Computed values

Crystal, Space group, Case, Method, Result
tetragonal AuNNp, P4/nmm, -, r2SCAN, μ_0M 0.64 T; electron spin polarisation at ε_F 89 %
orthorhombic CoNb, Pnma, -, r2SCAN, formation energy from the elements -0.1 eV atom⁻¹
Ba2Al7Ge, P-4m2, -, r2SCAN, unscreened free-electron (Drude) plasma energy 4.33 eV; lowest bare plasma energy over all polarisations 1.52 eV; lowest plasmon energy 12.17 eV; total solar absorptance of an opaque surface 39 %; luminous transmittance of a 10 nm thick film 15 %; width of the energy range where the principal components of Re ε differ in sign 0.04 eV
tetragonal palladium sulfide, P42/mmc, -, r2SCAN, C_abs/V of a small sphere in water (400–700 nm) 11 μm²/μm³; C_abs/V of a small sphere in water (700–1350 nm) 1.1 μm²/μm³
triclinic Co2F8Ge, P-1, -, r²SCAN+U shifted to the HSE06 gap, refractive index n (λ → ∞) 1.52; high-frequency dielectric constant 2.31; n(589 nm) 1.53; optical birefringence (λ → ∞) 0.014; birefringence at 589 nm 0.014; V_d 69
orthorhombic Bi2La5Sn2, Cmce, -, r²SCAN+rVV10, tin 5p occupation number per atom 2.9; centroid of the occupied Sn 5p PDOS (E_F = 0) -1.80 eV; bismuth 6s occupation number per atom 1.6; centroid of the occupied Bi 6s PDOS (E_F = 0) -10.82 eV; bismuth 6p occupation number per atom 3.7; centroid of the occupied Bi 6p PDOS (E_F = 0) -2.36 eV
tetragonal Ir4La9O24Rb, I4/m, 193Ir Mössbauer spectroscopy, r2SCAN, mean isomer shift δ with respect to metallic iridium 0.07 mm/s
tetragonal F4PbRbTl, I4mm, -, r2SCAN, hull distance 69 meV atom⁻¹; E_coh per atom 3.71 eV atom⁻¹; density ρ 6.61 g cm⁻³; formation energy with SOC -2.332 eV atom⁻¹
C26H24CoN2O12, P-1, -, r²SCAN+rVV10, mean atomic volume 10 Å³/atom
tetragonal Mg5PtZn4, P4/mmm, -, r2SCAN, imaginary dielectric function ε_2 (interband only) at 0.5 eV 152; imaginary dielectric function ε_2 (interband only) at 0.75 eV 107; imaginary dielectric function ε_2 (interband only) at 1 eV 68; imaginary dielectric function ε_2 (interband only) at 1.25 eV 36; imaginary dielectric function ε_2 (interband only) at 1.5 eV 28; imaginary dielectric function ε_2 (interband only) at 2 eV 11
orthorhombic F2OSn, Pca21, -, r²SCAN+rVV10, formation energy from the elements -2.3 eV atom⁻¹
tetragonal Nb2Ru2Y, I4/mmm, -, r2SCAN, Y-4d N(E_F) per eV per Y atom 0.55; Nb-4d N(E_F) per eV per Nb atom 0.61; Ru-4d N(E_F) per eV per Ru atom 0.41
Tl2PbIn2Cl6, C2/m, -, r²SCAN+rVV10, thallium electric field gradient (V_zz) 4.17 ×10²¹ V/m²; electric field gradient asymmetry η at the thallium nucleus 0.28; lead electric field gradient (V_zz) 4.17 ×10²¹ V/m²; electric field gradient asymmetry η at the lead nucleus 0.33; indium electric field gradient (V_zz) -4.26 ×10²¹ V/m²; electric field gradient asymmetry η at the indium nucleus 0.97
hexagonal BiC2InSc4, P-6m2, -, r2SCAN, ρλ along the worst axis 417 ×10⁻¹⁶ Ω m²
tetragonal BaMgPt2Sn, I-4m2, -, r2SCAN, DOS at E_F 0.50 per eV per atom
tetragonal IrNiSi2Y, I-4m2, -, r2SCAN, yttrium electric field gradient (V_zz) -1.91 ×10²¹ V/m²; electric field gradient asymmetry η at the yttrium nucleus 0.00; nickel electric field gradient (V_zz) -2.31 ×10²¹ V/m²; electric field gradient asymmetry η at the nickel nucleus 0.00; magnitude of e²qQ/h at the Ni site 9.05 MHz; highest NQR transition frequency for Ni 4.52 MHz